First-principles data

- orthorhombic Cu3La2Zn (space group #69): DFT (r2SCAN) calculated band gap 0.0 eV
- trigonal AlCoO6Pa (space group #149): hybrid DFT (HSE06) calculated band gap 2.8 eV
- rhombohedral CdCl6GeLi2 (space group #146): DFT (r2SCAN) calculated band gap 3.5 eV
- Na3BaSr2Bi3 (space group Amm2): hybrid DFT (HSE06) calculated band gap 0.9 eV
- rhombohedral Br6In2PbTl (space group #146): hybrid DFT (HSE06) calculated band gap 0.4 eV
- trigonal HNaPRb (space group #156): hybrid DFT (HSE06) calculated band gap 1.9 eV
- wurtzite HgSe (space group P63mc): hybrid DFT (HSE06) calculated band gap 0.0 eV; vs measured: HgSe (F-43m): band gap 0.0 eV (zero-gap material)
- cubic Nb6RhSn (space group #200): DFT (r2SCAN) calculated band gap 0.0 eV
- monoclinic C2Ce2N4O (space group #15): hybrid DFT (HSE06) calculated band gap 3.6 eV
- triclinic C19H14FNO2 (space group #2): r²SCAN+rVV10 calculated band gap 2.6 eV
- cubic lithium fluoride (space group #225): hybrid DFT (HSE06) calculated band gap 11.7 eV; vs measured: band gap 13.7 eV (single crystal, optical absorption)
- Ba2YAlSe5 (space group P-1): hybrid DFT (HSE06) calculated band gap 2.5 eV
- cubic copper(III) oxide (space group #206): hybrid DFT (HSE06) calculated band gap 0.9 eV
- orthorhombic CsS3ScZn (space group #63): hybrid DFT (HSE06) calculated band gap 3.2 eV
- tetragonal rubidium tetracyanoborate (space group #88): hybrid DFT (HSE06) calculated band gap 7.9 eV
- Sc2ZrS3 (space group P63/mmc): hybrid DFT (HSE06) calculated band gap 0.0 eV
- Fr2Sn(NH2)6 (space group P-3): hybrid DFT (HSE06) calculated band gap 3.7 eV
- monoclinic BiPSr2Zn (space group #11): hybrid DFT (HSE06) calculated band gap 0.8 eV
- Ca2MnAl2Si4BO16 (space group P-1): hybrid DFT (HSE06) calculated band gap 1.4 eV
- cubic AlSbV6 (space group #200): DFT (r2SCAN) calculated band gap 0.0 eV
- cubic Ba2O6PdY (space group #225): DFT (r2SCAN) calculated band gap 0.0 eV
- Rb2ReI2Br4 (space group I4/m): hybrid DFT (HSE06) calculated band gap 2.7 eV
- tetragonal OPb2Zr6 (space group #128): DFT (r2SCAN) calculated band gap 0.0 eV
- monoclinic magnesium hydrogen selenite (space group #14): hybrid DFT (HSE06) calculated band gap 6.0 eV